Calculated properties

Calculations on orthorhombic Ca2LaSi4 [Immm] with r2SCAN yield a mass per unit volume of 3.47 g cm⁻³, an energy relative to competing phases of 3 meV atom⁻¹, a cohesive energy per atom of 4.47 eV per atom and an electronic DOS g(EF) of 0.41 per eV per atom.

Calculations on orthorhombic Ba3PdCd3 [Imm2] with PBEsol yield a mass per unit volume of 6.02 g cm⁻³, an energy relative to competing phases of 29 meV atom⁻¹ and an electronic DOS g(EF) of 0.68 per eV per atom.

Measurements on Ca3Al2Si3O12 (Ia-3d) find a density of 3.59 g/cm³ (grossularite). Calculations on cubic Ca3Al2Si3O12 [Ia-3d] with r2SCAN yield a mass per unit volume of 3.61 g cm⁻³, an energy relative to competing phases of -28 meV atom⁻¹ and a cohesive energy per atom of 6.38 eV per atom.

With r²SCAN+rVV10, we obtain for triclinic K3Se5 [P1] a mass per unit volume of 3.36 g cm⁻³, an energy relative to competing phases of 61 meV atom⁻¹ and a cohesive energy per atom of 2.87 eV per atom.

Calculations on antiperovskite Co3PdN with r2SCAN yield a mass per unit volume of 9.06 g cm⁻³, an energy relative to competing phases of -8 meV atom⁻¹, a cohesive energy per atom of 4.63 eV per atom and an electronic DOS g(EF) of 0.77 per eV per atom.

With r2SCAN, we obtain for NaAlP2S6 [Fdd2] a mass per unit volume of 2.15 g cm⁻³, an energy relative to competing phases of -34 meV atom⁻¹ and a cohesive energy per atom of 3.68 eV per atom.

Calculations on tetragonal NiCuGa4 [I4/mcm] with r2SCAN yield a mass per unit volume of 7.62 g cm⁻³, an energy relative to competing phases of 72 meV atom⁻¹, a cohesive energy per atom of 3.48 eV per atom and an electronic DOS g(EF) of 0.43 per eV per atom.

With HSE06, we obtain for orthorhombic SrPrInO4 [P212121] a mass per unit volume of 6.26 g cm⁻³ and an energy relative to competing phases of 32 meV atom⁻¹.

Calculations on hexagonal ordered HoTe0.25Se0.75 [P63/mmc] with r2SCAN yield a mass per unit volume of 8.68 g cm⁻³, an energy relative to competing phases of 2 meV atom⁻¹ and an electronic DOS g(EF) of 0.35 per eV per atom.

With r²SCAN+rVV10, we obtain for trigonal Bi4GeSe7 [P-3m1] a mass per unit volume of 7.25 g cm⁻³, an energy relative to competing phases of 16 meV atom⁻¹ and a cohesive energy per atom of 3.15 eV per atom.

With r2SCAN, we obtain for triclinic K24Ag7InF48 [P-1] a mass per unit volume of 3.41 g cm⁻³, an energy relative to competing phases of -3 meV atom⁻¹ and a cohesive energy per atom of 3.50 eV per atom.

With r2SCAN, we obtain for orthorhombic Cu2SiO3 [P212121] a mass per unit volume of 5.19 g cm⁻³, an energy relative to competing phases of 167 meV atom⁻¹ and a cohesive energy per atom of 5.08 eV per atom.